## intermetallic VIr2Al8 [Immm, no. 71]
HSE06 hybrid DFT results
electronic DOS in a window of about ±0.4 eV centered on the Fermi energy: 0.126 states/eV per atom

## intermetallic Fe3PtNi4 [R-3m, no. 166], V_Pt⁰, 32 atoms per supercell
HSE06 hybrid DFT results
remark: doubtful: the run may have ended in a false, metastable or unconverged electronic or spin state
electronic DOS in a window of about ±0.4 eV centered on the Fermi energy: 0.327 states/eV per atom
spin polarization P close to the Fermi level: -36.85 %
total spin moment per cell: 52.63 μ_B
highest spin moment of any atom: 3.326 μ_B